wurtzite AlN [P63mc], Hf on Al's site next to interstitial N, charge +1, spin 1/2, about C1 symmetry, nucleus: Al with 4 N at 1.85 to 1.87 Å, 2.75 Å from the atom with the most spin by r2SCAN on HSE06 geometries → ²⁷Al quadrupolar coupling constant 7.88 MHz, Voronoi atomic spin population ρ 0.026 electrons